DFT results

When the rubidium chromium oxide RbCr2O6 [No. 227] is calculated with PW91 (remark: doubtful: it includes the strain energy of another functional's geometry), the E_form is -1.64 eV per atom.
When Y2ScNb [Pmm2] is calculated with LAK (remark: doubtful: it includes the strain energy of another functional's geometry), the E_form is 0.37 eV per atom.
We ran DFT (PBEsol) on the titanium nickel silicide Ti3NiSi8 [No. 221] and found that its E_form is -0.18 eV per atom.
We ran DFT (PBEsol) on the indium aluminum antimonide In3Al5Sb8 [No. 156] and found that its E_form is -0.07 eV per atom.
When the indium gallium aluminum oxide In2GaAlO6 [No. 146] is calculated with PBEsol+D3(BJ) (remark: doubtful: it includes the strain energy of another functional's geometry), the E_form is -2.09 eV per atom.
When YBiO2Te [No. 107] is calculated with DFT-LDA (remark: doubtful: it includes the strain energy of another functional's geometry), the E_form is -2.14 eV per atom.
When 2H-CuAlO2 [P63/mmc] is calculated with DFT-LDA (remark: doubtful: it includes the strain energy of another functional's geometry), the E_form is -2.37 eV per atom.
When LuAgSeTe [R3m] is calculated with RPBE (remark: doubtful: it includes the strain energy of another functional's geometry), the E_form is -0.90 eV per atom.
In experiments on Zr5Si3 (P63/mcm), the formation enthalpy is -138 kcal/mol (298 K). When Mn5Si3-type Zr5Si3 [P63/mcm] is calculated with DFT-LDA (remark: doubtful: it includes the strain energy of another functional's geometry), the E_form is -0.87 eV per atom.
We ran rSCAN on the magnesium lead fluoride Mg3PbF8 [No. 221] (remark: doubtful: it includes the strain energy of another functional's geometry) and found that its E_form is -3.28 eV per atom.
We ran DFT (PBE) on the lead hafnium titanium oxide Pb2HfTiO6 [No. 44] (remark: doubtful: it includes the strain energy of another functional's geometry) and found that its E_form is -2.38 eV per atom.
We ran PET-OMAD-S (machine-learned potential) on Ga2In3BN6 [Amm2] and found that its E_form is 0.29 eV per atom.